r²SCAN run on V5Ni (P-1, no. 2) finished: cell parameter a = 3.014 Å, b = 4.861 Å, unit-cell parameter c = 5.787 Å, volumetric mass density = 6.814 g/cc, avg. NN distance r_NN = 2.534 Å, average distance from Ni to its 14 nearest neighbors = 2.720 Å